Computed values

Compound  Symmetry  System  Method  Lowest optical phonon at the zone centre (negative if imaginary) [cm⁻¹]
r-BN  -  under uniaxial strain of +3% in the [11-20] direction  rev-vdW-DF2  744.6
Cu2O  #224  under uniaxial strain of +0.75% in the [111] direction  DFT (r2SCAN)  71.65
NbTiSb  #129  -  DFT (PBEsol)  63.37
Sr2IrCd  #8  +1.5% (001) biaxial strain  DFT (r2SCAN)  75.90